DFT results

Compound, Space group, Case, Theory, Remark, Result
amorphous indium-gallium oxide (3:1 In:Ga), -, "mean spectrum of 8 random O atoms, defect-free, melt-quenched sample 7, broadened by 1 eV, energy scale aligned to the experimental peak of ZnO", LAK with a full core hole on r2SCAN geometries, not checked against measurements; a learned potential made the glass, O K-edge absorption cross section at the 1st of 2 peaks 1.05 Mb; O K-edge XAS peak cross-section (peak 2 of 2) 0.70 Mb
aqueous cleavage of the Si-C bond of Si(OH)2-CH2 in the ring Si(OH)2CH2(SiH2CH2) (a cluster model of SiC or SiCO) by OH⁻, -, "3 extra explicit H2O, [etchant] = 1 M, associative pathway", ωB97M-V/C-PCM//B3LYP-D4, this method missed its lab check, "reactant-complex free energy at 25 °C, referenced to the free reactants -3.8 kJ mol⁻¹; first transition-state free energy referenced to the reactants at infinite separation (silicon–oxygen bond formation, 25 °C) 38.7 kJ mol⁻¹; ΔG(INT) vs. separated reactants (adduct, 25 °C) 21.2 kJ mol⁻¹; Gibbs free energy of TS2 (Si–C bond cleavage with H transfer) relative to the separated reactants at 25 °C 32.5 kJ mol⁻¹; G_rel of the product complex (25 °C, reference: infinitely separated reactants) -164.4 kJ mol⁻¹"
otherwise hydrogen-covered germanium (110) face, -, "band of the Ge-H stretch of GeH bonded to three Ge (2 modes per cell) beside the reacting site before the step B2H6(g) → BH3* + BH3(g) (at two bonded surface atoms (bare Ge and bare Ge)), cell area 1.4 nm²", DFT (PBEsol), -, average length of the stretching bonds 1.555 Å
α-cristobalite SiO2(101) surface with 2.4 OSi(CH3)3 and 2.4 OH groups per nm², -, "N atom (in a molecule with no bond to the surface; bonded to 2 C and Si; one of 3 alike) of intact adsorbed SiH(NMe2)3, surface coverage 0.61 nm⁻²", HSE06 ΔSCF on r2SCAN+rVV10 geometries, "its lab check passed, but had no case like this; one of several forms of this termination", BE(N 1s) relative to E_vac of the surface prior to adsorption (single-line experimental calibration) 403.48 eV
amorphous HfO2 with 6.7 OH per nm², -, "F atom (bonded to Si, and to Hf of the surface) of intact adsorbed SiMe3F, coverage 0.84 per nm²", HSE06 ΔSCF on r2SCAN+rVV10 geometries, "its lab check passed, but had no case like this; one small patch, and a learned potential made the glass", BE(F 1s) relative to E_vac of the surface prior to adsorption (single-line experimental calibration) 691.52 eV
nitrogen on the oxygen site near the interface of a-Al2O3 on a-InGaZn4O7, -, "2.3 Å from interface 1 in a-Al2O3, coordinated by 4 Al", TASK, one site in one model; a metastable level in HSE06; the glass itself may hold the carrier; includes a wider rearrangement of the stack; not converged with the cell's size; its depth differs with its charge; the same calculation in HSE06 missed its lab check, "trap energy ET − EV for the +2/+1 transition, with respect to the a-InGaZn4O7 valence band 0.62 eV"
reaction CH4* → CH3* + H* on Si-terminated tetragonal WSi2(112) precovered with 4.8 CH3 per nm², -, surface cell area 1.24 nm², RPBE//rev-vdW-DF2, -, "activation barrier relative to the adsorbed reactant 2.65 eV; reverse activation energy relative to the separately adsorbed products 1.49 eV; apparent activation energy relative to the gas-phase reactant 2.75 eV; transition-state energy relative to that on the clean surface, both referenced to the gas phase 1.11 eV"
clean Rh(111), -, "ordered monolayer of the thiol C12H23F3S (R-SH → RS* + ½ H2, R = 12,12,12-trifluorododecyl), areal density 3.22 nm⁻², 1-molecule supercell", BEEF-vdW on rev-vdW-DF2 geometries, this kind of calculation missed its lab check; such changes were mostly too negative, change in work function after coating (Δφ) -0.10 eV
VN, Fm-3m, "in tension along [100], other stresses relaxed", r2SCAN meta-GGA, "in r2SCAN the structure is unstable, or nearly so, even before it's strained", Young's modulus E in the linear elastic regime 575 GPa
reactant complex of the gas-phase abstraction Ru(MeCp)2 + OH → Ru(cyclo[C(CH2)CHCHCHCH])(MeCp) + H2O, -, multiplicity = 2, r2SCAN-D4//ωB97X-D3(BJ), not checked against measurements, 298 K enthalpy referenced to the isolated reactants -23.1 kJ mol⁻¹
amorphous gallium-zinc oxide (2:1 Ga:Zn), -, "O atom (bonded to 3 Ga and 1 Zn; 3.51 Å from the defect) at interstitial H (charge +1; as a hydroxyl; nearest metals Ga at 2.4 Å, Zn at 2.5 Å, Ga at 2.6 Å, Ga at 3.0 Å and Ga at 3.1 Å)", r2SCAN meta-GGA, such values missed their lab check; a learned potential made the glass, nuclear quadrupole coupling constant C_Q of ¹⁷O 2.14 MHz; ηQ 0.51
hydroxylated m-ZrO2(001) (7.5 μ-OH per nm²), -, "band of the antisymmetric Si-C stretch of CH3 bonded to Si (mixed with the rock of CH3 bonded to Si; one mode per cell) at the reacting site after the step O-H* + SiMe3(NMe2) → O-SiMe3* + HNMe2, cell area 1.1 nm²", DFT (PBEsol), not checked against measurements; the product may have lower forms, out-of-plane IR intensity per cell 0.4 km/mol
ordered Hf0.5Zr0.5O2, Pc, "Ta incorporated on the Hf sublattice paired with Al incorporated on the Hf sublattice (Ta(Hf)–Al(Hf)), polar orthorhombic phase, Hf and Zr in alternate (001) planes, charge +1, spin 1/2, about C1 symmetry, nucleus: Ta with 7 O at 1.92 to 2.28 Å, part of the defect, 4.18 Å from the atom with the most spin", HSE06 hybrid DFT, transition-metal guests' couplings missed their lab check; the isotropic part lacks core polarization; in a test radical the isotropic part was over 25% off the all-electron value, ¹⁸¹Ta anisotropic hyperfine parameter b (A∥ = a + 2b) 0.33 MHz
clean Ru(10-10) surface after uptake of 13.1 S atoms/nm², -, 0.92 nm² surface cell, rev-vdW-DF2//r2SCAN+rVV10, "a rebuilt layer, which a real surface needn't reach; r2SCAN+rVV10 missed its lab check on level shifts; r2SCAN+rVV10's magnetism here may be an artefact", electron work function 5.40 eV; ΔΦ relative to the unmodified surface 0.39 eV
AlNi, Pm-3m, "freestanding [100]-oriented nanowire, 0.91 nm in diameter,, periodic Al8Ni8 cell of 16 atoms, current parallel to the wire, at 300 K", r2SCAN meta-GGA, "not checked against measurements; magnetic here, unlike the bulk, perhaps spuriously; functionals differ widely on its moments; another spin state competes; another spin state is nearly tied, and may conduct very differently", relative contribution of the majority spin channel to the total ballistic conductance 49 %
H2O2 adsorbed on a bare Cu2O(111) slab, -, "coverage 0.81 per nm², reacted: split into 2 × OH (on Cu), 1 O-O bond opened", ωB97M-V//r2SCAN+rVV10, other products may be lower, "reactive chemisorption energy, gas-phase reference (negative = exothermic) -2.87 eV"